crystal, symmetry, system, method, remark, result
RuZn3, -, "(100) film, about 7 Å thick, with Cd for the outermost Zn", DFT (PBEsol), -, average DOS within approximately ±0.2 eV of the Fermi level 0.612 states/eV per atom; degree of spin polarisation around EF -8.38 %; largest local magnetic moment (spin contribution) 0.413 μB
tetragonal CuPd2Fe, "I4/mmm, tetragonal", -, HISS, "doubtful: the cells may be in different spin or electronic states, so their differences needn't come from the stated change", average DOS within approximately ±0.2 eV of the Fermi level 0.263 states/eV per atom; degree of spin polarisation around EF -38.33 %; largest local magnetic moment (spin contribution) 3.786 μB
(1 1 0)-oriented tetragonal ZnLa2Ca surface, "P4mm, tetragonal", film 12.9 angstroms in thickness, DFT (PBEsol), -, average DOS within approximately ±0.2 eV of the Fermi level 1.214 states/eV per atom
(10-10)-oriented hexagonal GaIn2Mg6 surface, "P-62m, hexagonal", film 13.9 angstroms in thickness, r2SCAN meta-GGA, "doubtful: the k-mesh, or the interpolation on it, may be too coarse", average DOS within approximately ±0.2 eV of the Fermi level 0.269 states/eV per atom
(1 0 0)-oriented tetragonal SnPd3 surface, "I4/mmm, tetragonal", film 8.1 angstroms in thickness, r2SCAN+SOC, -, average DOS within approximately ±0.2 eV of the Fermi level 0.453 states/eV per atom
MgY3N, -, "(10-10) film, about 8 Å thick ({211} on the underlying cubic axes), with Sc for the outermost Y", DFT (PBEsol), -, average DOS within approximately ±0.2 eV of the Fermi level 1.024 states/eV per atom
orthorhombic V5Nb3, "Cmmm, orthorhombic", -, optPBE-vdW, -, average DOS within approximately ±0.2 eV of the Fermi level 1.404 states/eV per atom
(10-10)-oriented hexagonal In5Sr surface, "P6/mmm, hexagonal", film 13.4 angstroms in thickness, DFT (PBEsol), -, average DOS within approximately ±0.2 eV of the Fermi level 0.627 states/eV per atom
TaPt, Pmma, "(110) surface, 9.5 Å film", r2SCAN meta-GGA, -, average DOS within approximately ±0.2 eV of the Fermi level 0.900 states/eV per atom
Y6RuGa2, P-62m, "(10-10) surface, 20.0 Å film", r2SCAN meta-GGA, -, average DOS within approximately ±0.2 eV of the Fermi level 0.966 states/eV per atom
(0 0 1)-oriented orthorhombic NiSrGe2 surface, "Cmcm, orthorhombic", film 8.3 angstroms in thickness, N12, -, average DOS within approximately ±0.2 eV of the Fermi level 0.669 states/eV per atom
(1 1 0)-oriented cubic AuSb surface, "Fm-3m, cubic", film 4.0 angstroms in thickness, DFT (PBEsol), -, average DOS within approximately ±0.2 eV of the Fermi level 0.815 states/eV per atom
(1 0 0)-oriented tetragonal Pd7ZrAs2 surface, "I4/mmm, tetragonal", film 4.0 angstroms in thickness, vdW-DF2, doubtful, average DOS within approximately ±0.2 eV of the Fermi level 0.558 states/eV per atom
Sn2Al2Ba3, -, "(100) film, ≈11 Å thick, Al → In substitution at the outermost Al sites", DFT (PBEsol), -, average DOS within approximately ±0.2 eV of the Fermi level 1.068 states/eV per atom
(1 1 0)-oriented tetragonal Al4InY5 surface, "P4/mmm, tetragonal", film 10.1 angstroms in thickness, HSE06 hybrid DFT, -, average DOS within approximately ±0.2 eV of the Fermi level 0.392 states/eV per atom
(0001)-oriented rhombohedral WNb3 surface, "R-3m, rhombohedral", film 3.7 angstroms in thickness, DFT (PBEsol), -, average DOS within approximately ±0.2 eV of the Fermi level 1.179 states/eV per atom
MoVS4, Cm, "sheet, 1 layer", r2SCAN meta-GGA, -, average DOS within approximately ±0.2 eV of the Fermi level 0.473 states/eV per atom
(1 0 0)-oriented tetragonal AlPt2CaSi surface, "P4/nmm, tetragonal", film 16.5 angstroms in thickness, r2SCAN+SOC, -, average DOS within approximately ±0.2 eV of the Fermi level 0.475 states/eV per atom
(11-20)-oriented hexagonal BaGeAs surface, "P-6m2, hexagonal", film 4.6 angstroms in thickness, optB88-vdW, -, average DOS within approximately ±0.2 eV of the Fermi level 0.463 states/eV per atom
(0 1 0)-oriented monoclinic Cr3V4 surface, "Cm, monoclinic", film 7.2 angstroms in thickness, HSE06 hybrid DFT, -, average DOS within approximately ±0.2 eV of the Fermi level 0.671 states/eV per atom
(0 0 1)-oriented orthorhombic Mo2C surface, "Pnnm, orthorhombic", film 10.5 angstroms in thickness, DFT (PBEsol), -, average DOS within approximately ±0.2 eV of the Fermi level 0.754 states/eV per atom
tetragonal Ga2In2Ba, "I4/mmm, tetragonal", -, r2SCAN+D3(BJ), -, average DOS within approximately ±0.2 eV of the Fermi level 0.219 states/eV per atom
(0 1 0)-oriented monoclinic TiZr2HfN4 surface, "C2/m, monoclinic", film 7.9 angstroms in thickness, r2SCAN+D3(BJ), -, average DOS within approximately ±0.2 eV of the Fermi level 0.449 states/eV per atom
CuP4, P21/c, "(010) surface, 9.7 Å film", DFT-LDA, doubtful, average DOS within approximately ±0.2 eV of the Fermi level 0.344 states/eV per atom
tetragonal GaIn4Ti5, "P4/mmm, tetragonal", -, DFT (PBEsol), -, average DOS within approximately ±0.2 eV of the Fermi level 0.822 states/eV per atom
(1 1 0)-oriented Heusler InPd2Gd surface, -, film 9.5 angstroms in thickness, HISS, -, average DOS within approximately ±0.2 eV of the Fermi level 0.427 states/eV per atom; degree of spin polarisation around EF -3.21 %; largest local magnetic moment (spin contribution) 7.101 μB
YTi2Co3, P4/mmm, "(110) surface, 4.2 Å film", vdW-DF-C09, -, average DOS within approximately ±0.2 eV of the Fermi level 0.997 states/eV per atom
rhombohedral NbBSe, "R-3m, rhombohedral", "sheet, 2-layer", MS-PBEl, -, average DOS within approximately ±0.2 eV of the Fermi level 0.223 states/eV per atom
(0 0 1)-oriented tetragonal GaNb surface, "I4_1/amd, tetragonal", film 9.8 angstroms in thickness, TM, -, average DOS within approximately ±0.2 eV of the Fermi level 0.407 states/eV per atom
(0 1 0)-oriented orthorhombic SnAuCa4N2 surface, "Amm2, orthorhombic", film 5.2 angstroms in thickness, r2SCAN meta-GGA, -, average DOS within approximately ±0.2 eV of the Fermi level 0.326 states/eV per atom
trigonal LaGeI, "P-3m1, trigonal", "sheet, 2-layer", HSEsol+SOC, doubtful, average DOS within approximately ±0.2 eV of the Fermi level 0.260 states/eV per atom
(1 1 0)-oriented orthorhombic AlYC surface, "Cmcm, orthorhombic", film 6.5 angstroms in thickness, HISS, -, average DOS within approximately ±0.2 eV of the Fermi level 0.156 states/eV per atom